Computed values

## C<sub>22</sub>Br<sub>14</sub> (#12)
r2SCAN+D3(BJ) results
density: 3.175 g/cm³
mean distance to the nearest neighbour: 1.562 Å
lattice constant a: 14.14 Å
lattice constant b: 9.312 Å
lattice constant c: 11.21 Å
β of the conventional cell: 101.3 °

## Ir<sub>2</sub>Cu<sub>4</sub>Al (#12)
DFT (PBEsol) results
density: 12.48 g/cm³
mean distance to the nearest neighbour: 2.497 Å
lattice constant a: 10.83 Å
lattice constant b: 2.728 Å
lattice constant c: 6.412 Å
β of the conventional cell: 110.9 °

## Hf<sub>4</sub>TaS<sub>9</sub>Te (#156)
rev-vdW-DF2 results
density: 6.580 g/cm³
mean distance to the nearest neighbour: 2.551 Å
lattice constant a: 3.584 Å
lattice constant c: 29.74 Å
mean distance from the Ta site to its 6 nearest neighbours: 2.520 Å

## MgAg<sub>2</sub>SiTeSe<sub>3</sub> (#9)
DFT (r2SCAN) results
density: 4.888 g/cm³
mean distance to the nearest neighbour: 2.459 Å
lattice constant a: 11.49 Å
lattice constant b: 8.467 Å
lattice constant c: 8.836 Å
β of the conventional cell: 90.26 °

## C2H4Sb4 (Cc), at 3 GPa
r2SCAN+D3(BJ) results
density: 5.394 g/cm³
mean distance to the nearest neighbour: 1.673 Å
shortest distance from Sb to its first shell of neighbours: 1.830 Å
longest distance from Sb to its first shell of neighbours: 2.938 Å
change in volume: -20.55 %

## InAl<sub>7</sub>N<sub>2</sub>Sb<sub>6</sub> (#25)
DFT (PBEsol) results
density: 4.800 g/cm³
mean distance to the nearest neighbour: 2.317 Å
lattice constant a: 4.023 Å
lattice constant b: 8.663 Å
lattice constant c: 10.54 Å
mean distance from the Sb site to its 4 nearest neighbours: 2.710 Å

## Fe<sub>2</sub>Co (#139)
DFT (PBEsol) results
density: 8.550 g/cm³
mean distance to the nearest neighbour: 2.424 Å
lattice constant a: 2.797 Å
lattice constant c: 8.472 Å
mean distance from the Co site to its 12 nearest neighbours: 2.549 Å

## Nb<sub>2</sub>WVO<sub>8</sub> (#65)
DFT (r2SCAN) results
remark: not the ground state
density: 6.721 g/cm³
mean distance to the nearest neighbour: 1.960 Å
lattice constant a: 6.741 Å
lattice constant b: 6.814 Å
lattice constant c: 5.902 Å
mean distance from the V site to its 6 nearest neighbours: 2.034 Å

## TaVSe<sub>4</sub> (#10)
rev-vdW-DF2 results
density: 7.195 g/cm³
mean distance to the nearest neighbour: 2.533 Å
lattice constant a: 5.959 Å
lattice constant b: 3.435 Å
lattice constant c: 6.177 Å
β of the conventional cell: 90.03 °

## Mg<sub>2</sub>CrN<sub>3</sub> (#15)
DFT (r2SCAN) results
density: 3.590 g/cm³
mean distance to the nearest neighbour: 1.880 Å
lattice constant a: 9.241 Å
lattice constant b: 5.907 Å
lattice constant c: 5.475 Å
β of the conventional cell: 118.0 °

## C6H12AgN2O8 (P-1, No. 2)
r2SCAN+D3(BJ) results
density: 2.201 g/cm³
mean distance to the nearest neighbour: 1.156 Å
lattice constant a: 4.664 Å
lattice constant b: 6.431 Å
lattice constant c: 9.096 Å
mean distance from the Ag site to its 4 nearest neighbours: 2.198 Å

## BaRhCoSnSi (Imm2)
DFT (PBEsol) results
density: 7.093 g/cm³
mean distance to the nearest neighbour: 2.566 Å
lattice constant a: 4.119 Å
lattice constant b: 4.134 Å
lattice constant c: 12.26 Å
mean distance from the Ba site to its 22 nearest neighbours: 3.737 Å

## IrMn7 (Fm-3m), +0.5% uniaxial strain along [001]
DFT (PBEsol) results
density: 10.96 g/cm³
mean distance to the nearest neighbour: 2.485 Å
shortest distance from Ir to its first shell of neighbours: 2.485 Å
longest distance from Ir to its first shell of neighbours: 2.494 Å
mean transverse strain: -0.175 %

## HfPdCo (#107)
DFT (r2SCAN) results
density: 12.10 g/cm³
mean distance to the nearest neighbour: 2.708 Å
lattice constant a: 3.265 Å
lattice constant c: 8.855 Å
mean distance from the Co site to its 10 nearest neighbours: 2.773 Å

## Zn<sub>2</sub>SnGeP<sub>4</sub> (#1)
hybrid DFT (HSE06) results
density: 4.330 g/cm³
mean distance to the nearest neighbour: 2.368 Å
lattice constant a: 6.776 Å
lattice constant b: 6.781 Å
lattice constant c: 12.45 Å

## Na<sub>2</sub>CuBr<sub>4</sub> (#65)
DFT (r2SCAN) results
density: 3.685 g/cm³
mean distance to the nearest neighbour: 2.646 Å
lattice constant a: 8.508 Å
lattice constant b: 11.32 Å
lattice constant c: 4.015 Å
mean distance from the Cu site to its 6 nearest neighbours: 2.642 Å

## InAl<sub>2</sub>N<sub>2</sub>As (#156)
DFT (r2SCAN) results
density: 4.747 g/cm³
mean distance to the nearest neighbour: 2.065 Å
lattice constant a: 3.515 Å
lattice constant c: 8.884 Å
mean distance from the As site to its 4 nearest neighbours: 2.354 Å

## SrMnCl<sub>4</sub> (#10)
r2SCAN+rVV10 results
density: 2.938 g/cm³
mean distance to the nearest neighbour: 2.612 Å
lattice constant a: 5.765 Å
lattice constant b: 3.967 Å
lattice constant c: 7.030 Å
β of the conventional cell: 91.92 °

## BaSrHgGe (#129)
DFT (r2SCAN) results
density: 6.428 g/cm³
mean distance to the nearest neighbour: 3.426 Å

## orthorhombic CdSrBa2Te4 (Imma, no. 74), Imma-type order, 46% pairs of dissimilar atoms
hybrid DFT (HSE06) results
density: 5.373 g/cm³
mean distance to the nearest neighbour: 3.279 Å
lattice constant a: 9.466 Å
lattice constant b: 9.471 Å
lattice constant c: 13.58 Å

## VAu2Ag6 (C2/m)
DFT (PBEsol) results
remark: not the ground state
density: 12.20 g/cm³
mean distance to the nearest neighbour: 2.806 Å
lattice constant a: 12.41 Å
lattice constant b: 4.019 Å
lattice constant c: 6.307 Å
β of the conventional cell: 109.2 °

## TiIrCo<sub>4</sub> (#216), +1.2% uniaxial strain along [001]
DFT (PBEsol) results
density: 11.19 g/cm³
mean distance to the nearest neighbour: 2.439 Å
shortest distance from Ti to its first shell of neighbours: 2.710 Å
longest distance from Ti to its first shell of neighbours: 2.841 Å
mean transverse strain: -0.384 %

## Sn<sub>4</sub>Zr<sub>4</sub>CN (#12)
DFT (PBEsol) results
density: 7.589 g/cm³
mean distance to the nearest neighbour: 2.652 Å
lattice constant a: 21.39 Å
lattice constant b: 3.265 Å
lattice constant c: 5.618 Å
β of the conventional cell: 105.0 °

## CuBi2F8 (C2/m)
DFT (PBEsol) results
density: 6.907 g/cm³
mean distance to the nearest neighbour: 2.150 Å
lattice constant b: 3.598 Å
lattice constant c: 5.665 Å
β of the conventional cell: 92.02 °
mean distance from the Cu site to its 4 nearest neighbours: 2.045 Å

## ordered LiCd<sub>0.5</sub>Mg<sub>0.5</sub> (#216)
DFT (PBEsol) results
density: 3.332 g/cm³
mean distance to the nearest neighbour: 2.900 Å
lattice constant a: 6.696 Å
mean distance from the Mg site to its 8 nearest neighbours: 2.900 Å

## PtAgF<sub>6</sub> (#163)
DFT (r2SCAN) results
density: 6.416 g/cm³
mean distance to the nearest neighbour: 1.978 Å
lattice constant a: 5.038 Å
lattice constant c: 9.818 Å
shortest distance from Pt to another atom: 1.936 Å

## SrAuBi (#129)
DFT (r2SCAN) results
density: 9.042 g/cm³
mean distance to the nearest neighbour: 3.088 Å
lattice constant a: 4.997 Å
lattice constant c: 7.261 Å
shortest distance from Au to another atom: 3.019 Å

## cinnabar-type HgSe
r2SCAN+D3(BJ) results
density: 8.782 g/cm³
mean distance to the nearest neighbour: 2.527 Å
lattice constant a: 4.319 Å
lattice constant c: 9.814 Å
mean distance from the Se site to its 2 nearest neighbours: 2.527 Å
measured: HgSe (sphalerite, F-43m): density 8.239 g/cm³ (298 K, X-ray density)

## Cd<sub>5</sub>Be<sub>2</sub>STe<sub>6</sub> (#8)
DFT (r2SCAN) results
density: 5.505 g/cm³
mean distance to the nearest neighbour: 2.537 Å
lattice constant a: 14.41 Å
lattice constant b: 4.363 Å
lattice constant c: 13.28 Å
β of the conventional cell: 95.67 °

## Hf<sub>2</sub>MnPt<sub>9</sub> (#139)
DFT (PBEsol) results
remark: not the ground state
density: 19.42 g/cm³
mean distance to the nearest neighbour: 2.781 Å
lattice constant a: 5.595 Å
lattice constant c: 23.68 Å
mean distance from the Hf site to its 12 nearest neighbours: 2.798 Å

## NaCaClBr<sub>2</sub> (#63)
DFT (PBEsol) results
density: 3.170 g/cm³
mean distance to the nearest neighbour: 2.796 Å
lattice constant a: 4.106 Å
lattice constant b: 13.29 Å
lattice constant c: 9.914 Å
mean distance from the Na site to its 8 nearest neighbours: 3.155 Å

## Hf<sub>3</sub>Sn<sub>2</sub>O<sub>10</sub> (#166)
DFT (r2SCAN) results
density: 9.603 g/cm³
mean distance to the nearest neighbour: 2.175 Å
lattice constant a: 3.535 Å
lattice constant c: 44.72 Å
mean distance from the Sn site to its 8 nearest neighbours: 2.196 Å